At the AM05 level, tetragonal ZnCd$_2$MgSe$_4$ (P$\bar{4}$2m, #111) shows a lowest optical phonon frequency at Γ (imaginary shown as negative) of 31.46 cm⁻¹.
At the HSE level, orthorhombic Au$_5$CaSi$_2$ (Immm, #71) shows a lowest optical phonon frequency at Γ (imaginary shown as negative) of 25.03 cm⁻¹.
According to GGA-PBEsol, fluorite-type americium(IV) oxide ((001) in-plane biaxial strain of +0.75%) has a lowest optical phonon frequency at Γ (imaginary shown as negative) of 328.9 cm⁻¹.
At the PET-OMat-S (machine-learned potential) level, tetragonal CuFe$_4$Sc$_5$ (P4/mmm, #123) shows a lowest optical phonon frequency at Γ (imaginary shown as negative) of 51.70 cm⁻¹.
According to EAM (force field), monoclinic Al$_5$Ag$_3$ (Cm, #8) has a lowest optical phonon frequency at Γ (imaginary shown as negative) of 60.51 cm⁻¹.
According to MACE-MPA-0 (machine-learned potential), rhombohedral CuCo$_8$Hf$_3$ (R3m, #160) has a lowest optical phonon frequency at Γ (imaginary shown as negative) of 63.30 cm⁻¹.
At the PET-OMat-S (machine-learned potential) level, monoclinic Ni$_4$PdCo (C2/m, #12) shows a lowest optical phonon frequency at Γ (imaginary shown as negative) of 115.9 cm⁻¹.
At the MACE-MPA-0 (machine-learned potential) level, tetragonal Ga$_2$CoIr$_2$FeZr$_2$ (P$\bar{4}$m2, #115) shows a lowest optical phonon frequency at Γ (imaginary shown as negative) of 83.37 cm⁻¹.
At the EAM (force field) level, orthorhombic Ag$_3$Co$_5$ (Pmm2, #25) shows a lowest optical phonon frequency at Γ (imaginary shown as negative) of 60.15 cm⁻¹.
At the GGA-PBEsol level, Ag2CdSnSe2Te2 (C2) shows a lowest optical phonon frequency at Γ (imaginary shown as negative) of 28.14 cm⁻¹.
According to PET-OMat-S (machine-learned potential), tetragonal Ga$_3$NbCr$_4$ (I4/mmm, #139) has a lowest optical phonon frequency at Γ (imaginary shown as negative) of 126.9 cm⁻¹.
At the GGA-PBEsol level, orthorhombic Al$_4$PtNiCo$_2$ (Pmm2, #25) shows a lowest optical phonon frequency at Γ (imaginary shown as negative) of 78.72 cm⁻¹.